DFT results

Task: estimate the LAK on r2SCAN geometries result for an O atom (bonded to 1 In, 1 Ga and 1 Zn at 1.80 to 2.06 Å) in glassy InGaZnO₄ (pristine, quenched model 3) (remark: such values missed their lab check; a learned potential made the glass).
Answer: ¹⁷O quadrupole coupling constant (C_Q) 5.16 MHz